crystal & system & functional & remark & shortest axis of the pseudocubic unit cell [angstrom] & bpc (apc ≤ bpc ≤ cpc) [angstrom] & longest cell edge in the pseudocubic setting [angstrom] \\
\hline
orthorhombic HfO2 (space group Pbca, antipolar) & polar-phase (001) in-plane lattice, ε∥ = +2%, this phase in its lowest-energy epitaxial orientation & r2SCAN+rVV10 & not checked against measurements & 4.916 & 5.119 & 5.336 \\
tetragonal polymorph of Hf0.25Zr0.75O2 (P42/nmc) with cerium replacing 6.25% of the host cations & zero stress, one Zr23Hf7Ce2O64 special quasirandom structure (SQS) & HSE06 hybrid DFT & not checked against measurements & 5.091 & 5.094 & 5.216 \\
tetragonal polymorph of ZrO2 (P42/nmc) with cerium replacing 12.5% of the host cations & epitaxially strained to the (111) plane of the polar phase at 0% biaxial strain, in its own lowest-energy orientation, single Zr28Ce4O64 SQS & DFT (PBEsol) & not checked against measurements & 5.113 & 5.119 & 5.222 \\
antipolar orthorhombic (Pbca) Hf0.5Zr0.5O2 doped with 6.25 cat.% Gd, charge-compensated by oxygen vacancies on 1.56% of the O sites & epitaxially strained to the (001) plane of the polar phase at 0% biaxial strain, in its own lowest-energy orientation, single Hf15Zr15Gd2O63 SQS & r2SCAN meta-GGA & not checked against measurements & 5.070 & 5.099 & 5.284 \\
monoclinic (P21/c) ZrO2 with Sc on 6.25% of the cation sites and compensating vacancies on 1.56% of the O sites & clamped to the polar phase's (001) plane at +3% biaxial strain, in its own lowest orientation, one quasi-random Zr30Sc2O63 cell & r2SCAN meta-GGA & not checked against measurements & 5.128 & 5.223 & 5.434 \\
ZrO2:Ba (Pca2₁, 3.12% cation-site substitution, 1.56% of O sites vacant for charge balance) & epitaxially strained to the (111) plane of the polar phase at +3% biaxial strain, in its own lowest-energy orientation, single Zr31BaO63 SQS & DFT (PBEsol) & not checked against measurements & 5.118 & 5.143 & 5.342 \\
monoclinic P21/c Hf0.5Zr0.5O2 doped with 6.25% Te on the cation sites & zero stress, one Hf15Zr15Te2O64 special quasirandom structure (SQS) & r2SCAN+rVV10 & not checked against measurements & 5.135 & 5.207 & 5.317 \\
tetragonal ZrO2 (P42/nmc) with cation sites 6.25% occupied by Sc and O sites 1.56% vacant for compensation and 3.12% vacant uncompensated & zero stress, one Zr30Sc2O61 special quasirandom structure (SQS) & DFT-LDA & not checked against measurements & 5.022 & 5.024 & 5.087 \\
antipolar orthorhombic (Pbca) ZrO2 doped with 6.25 cat.% Bi, charge-compensated by oxygen vacancies on 1.56% of the O sites & zero stress, one Zr30Bi2O63 special quasirandom structure (SQS) & DFT (PBEsol) & not checked against measurements & 5.037 & 5.107 & 5.275 \\
monoclinic (P21/c) ZrO2 with V on 12.5% of the cation sites and N on 6.25% of the anion sites & stress-free, one quasi-random Zr28V4O60N4 cell & DFT-LDA & not checked against measurements & 5.061 & 5.123 & 5.275 \\